Computed values

A random alloy of Nb2.25V0.75B2 (space group P4/mbm) was studied in DFT (r2SCAN), where its V/N equals 12.0 Å³/atom.

Within r2SCAN with HSE06 band edges, NASICON-type NaHf2(AsO4)3 (remark: only lower bounds) is found to have a Fermi-level limit for hole doping measured upward from the top of the valence band of 1.78 eV.

Within r2SCAN+rVV10, a (100) slab of arsenic(III) selenide (As2Se3) (space group Pnma) (Se-terminated, with AsSe beneath, from the bulk band edges) is found to have an ionization potential (IP) of 5.31 eV.

Within hybrid DFT (HSE06), Ge_C-N_C in cubic diamond (carbon) is found to have a M_tot (q = +1) of 0 μ_B, a M_tot (q = 0) of 1 μ_B and a M_tot (q = -1) of 0 μ_B.

Within r2SCAN+rVV10 with HSE06 band edges, Li_Cd in Cs2CdSn3Se8 (space group P2_12_12_1) (in the growth that favours it most) (remark: further charges may be stable) is found to have an energy of formation for net charge 0 with the electron chemical potential at the VBM of 0.74 eV and an energy of formation for net charge -1 with the electron chemical potential at the VBM of 1.56 eV.

Within r2SCAN with HSE06 band edges, V_Se in La3AgSiSe7 (space group P6_3) (site 6c at 0.11 0.59 0.72, in the growth that favours it most) (remark: further charges may be stable) is found to have a ΔHf (EF = E_VBM + Eg/2) of 1.60 eV.

Within DD-RSH-CAM, Cd on Te's site in Mg2CdTe3 (space group Cc) (site 4a at 0.37 0.09 0.12) is found to have an E(2-/-) - E_VBM of 3.16 eV and an E_CBM - E(2-/-) of 0.14 eV.

O_i in alpha-bismuth orthotantalate (in the growth that favours it most) was studied in r2SCAN with HSE06 band edges, where its ΔHf (EF = E_VBM + Eg/2) equals 2.34 eV.

Migration of the Ba vacancy in Ba2CoGe2O7 (space group P-42_1m) (ion charge: 2, path: the easiest) was studied in HSE06 on a learned potential's paths, where its activation barrier for hopping equals 0.94 eV.

Within DFT (r2SCAN), Ru/Si site exchange in YRu2Si2 (space group I4/mmm) (charge: 0) is found to have a swap energy ΔE_swap for two nearby atoms of 3.66 eV.

Within DFT (r2SCAN), a disordered solid solution of Ti0.125Hf0.875O2 (space group P2_1/c) is found to have a ΔEf of -3.73 eV atom⁻¹.

O_i in LaSb3O9 (space group Cmcm) was studied in r2SCAN with HSE06 band edges, where its number of unpaired electrons (q = +2) equals 0.00, its number of unpaired electrons (q = +1) equals 1, its number of unpaired electrons (q = 0) equals 0.00 and its number of unpaired electrons (q = -2) equals 0.00.

a (100)-oriented MnFeB2 surface (space group P2_1/m) (MnB-terminated, with FeB beneath) was studied in DFT (r2SCAN), where its average surface stress (fxx + fyy)/2 (positive in tension) equals 2.8 N/m.

Within r2SCAN+rVV10, a (0001)-oriented BaIn2P2 surface (space group P6_3/mmc) (terminated by half a plane of Ba, with P beneath) (remark: The ionisation energy lies outside the usual range, so it may be wrong) is found to have an E_surf of 1.07 J m⁻².

Li_Ga-Zn_Ga in gallium mononitride (GaN) was studied in DFT (r2SCAN) (remark: the host may rearrange around Li_Ga–Zn_Ga(+1); a lower state of Li_Ga–Zn_Ga(+1) may be missing; the host may rearrange around Li_Ga–Zn_Ga(0)), where its E(0/+) - E_VBM equals -0.11 eV.

Within r2SCAN+rVV10, a (010)-oriented CsSmZnTe3 surface (space group Cmcm) (Cs-terminated, with 2 Te beneath, from the bulk band edges) (remark: 4f levels left out) is found to have an E_vac − E_CBM of 1.47 eV.